DFT results

compound  symmetry  system  method  remark  result
α-aluminum(III) oxide  R-3c  Pt interstitial defect (Pt$_{i}$), ground-state structure at each charge state q  HSE06  the supercell may bias an open shell's anisotropy; not checked against measurements  CTL (+1/0) referenced to the valence band edge, cell volume changed hydrostatically by -1.5% 4.074 eV; CTL (+1/0) referenced to the valence band edge, cell volume changed hydrostatically by +1.5% 3.912 eV; CTL (+1/0) referenced to the valence band edge, -2% in-plane biaxial strain on (001) 3.970 eV; CTL (+1/0) referenced to the valence band edge, +2% in-plane biaxial strain on (001) 3.734 eV; ε(+1/0) − E$_{VBM}$ for the lowest-energy orientation under [100] uniaxial stress at -1% strain 4.005 eV; ε(+1/0) − E$_{VBM}$ for the lowest-energy orientation under [100] uniaxial stress at +1% strain 3.964 eV
(10-14) CoCl$_{2}$  -  reaction Co* + 2 Cl* + Hhfac(g) → Co vacancy + CoCl(hfac)(g) + HCl(g) at a top Co atom (originally bonded to 5 Cl), surface unit cell of 1.49 nm²  ωB97M-V//r2SCAN+rVV10  r2SCAN+rVV10 missed its lab check on which materials etch  energy of the overall reaction per atom removed 2.82 eV